First-principles data

Compound	Space group	Method	Remark	Result
CeCrZrO6	P42nm, tetragonal	r2SCAN+U	-	magnetisation 0.21 T
MgAu6Zn6	P6/mmm, hexagonal	DFT (r2SCAN)	-	interband ε2 (0.5 eV) 150; interband ε2 (0.75 eV) 62; interband ε2 (1 eV) 36; interband ε2 (1.25 eV) 31; interband ε2 (1.5 eV) 34; interband ε2 (2 eV) 21
Sc2Ti2N3	C2/m	DFT (r2SCAN)	-	bulk modulus 190 GPa
TiVRhIn	F-43m	DFT (r2SCAN)	-	site moments (Ti) 0.23 μB; site moments (V) 2.36 μB; site moments (Rh) 0.04 μB
In9Ga2Sn	P4/mmm, tetragonal	DFT (r2SCAN)	-	mean Bader basin volume (In) 25.2 Å³; mean Bader basin volume (Ga) 22.7 Å³; mean Bader basin volume (Sn) 28.6 Å³
Mg2Ag3Ga3	Pmmm, orthorhombic	DFT (r2SCAN)	-	mean Bader basin volume (Mg) 6.0 Å³; mean Bader basin volume (Ag) 21.8 Å³; mean Bader basin volume (Ga) 20.5 Å³
EuZn2Ge2	P4/nmm	DFT (r2SCAN)	-	mean Bader basin volume (Eu) 20.2 Å³; mean Bader basin volume (Zn) 15.8 Å³; mean Bader basin volume (Ge) 22.9 Å³
SrAgAs	I41md, tetragonal	r2SCAN+rVV10	-	field gradient Vzz (Sr) -2.23 ×10²¹ V/m²; field gradient's asymmetry (Sr) 0.46; quadrupole coupling size (Sr) 16.4 MHz; highest NQR line (Sr) 2.69 MHz; field gradient Vzz (Ag) 22.3 ×10²¹ V/m²; field gradient's asymmetry (Ag) 0.01
Li4CaP2	R-3m	DFT (r2SCAN)	-	volume 16.6 Å³/atom
Sc3Ru2PdSn3	P-62m	DFT (r2SCAN)	metallic, and in good metals electrons carry most of the heat	bulk over shear modulus 2.46; longitudinal sound speed 5.00 km/s; transverse sound speed 2.57 km/s; mean sound speed 2.87 km/s; Debye temperature 322 K; minimum lattice thermal conductivity 0.80 W/(m K)
NiTiTe2	Pmna, orthorhombic	r2SCAN+rVV10	-	mean interband ε2 from 800 to 2500 nm 16
C20H12N2O2	P-1, triclinic	r2SCAN+rVV10	-	gap slope with pressure -105 meV/GPa; calculated gap slope with log volume 1.36 eV; calculated least direct gap slope with log volume 1.20 eV; hydrostatic bulk modulus 13.0 GPa